Simulation summary

AlGa2N4Y in Pm, monoclinic, -1.6% (001) biaxial strain; GGA-PBEsol; longest center-to-vertex distance in the Y coordination polyhedron 2.280 Å; (001) out-of-plane strain 1.411 %
Br3NY2 in Ibam, orthorhombic; r²SCAN; longest center-to-vertex distance in the Y coordination polyhedron 2.257 Å
M'-O4TaY, -2.4% (001) biaxial strain; GGA-PBEsol; longest center-to-vertex distance in the Y coordination polyhedron 2.398 Å; (001) out-of-plane strain 1.695 %
Ba2Cu5S6Y in C2/m, monoclinic, +0.75% (100) biaxial strain; GGA-PBE; longest center-to-vertex distance in the Y coordination polyhedron 2.779 Å; (100) out-of-plane strain -0.682 %